Simulation summary

When Pt2AgSe4 (P2/m, monoclinic) is calculated with DFT (r2SCAN), the mean net atomic charge of Ag from Bader analysis is 0.33 e, the mean net atomic charge of Pt from Bader analysis is 0.16 e and the mean net atomic charge of Se from Bader analysis is -0.16 e.
When Ga7Zn2Y3 (Cmmm, orthorhombic) is calculated with DFT (r2SCAN), the mean net atomic charge of Y from Bader analysis is 1.60 e, the mean net atomic charge of Zn from Bader analysis is -0.45 e and the mean net atomic charge of Ga from Bader analysis is -0.56 e.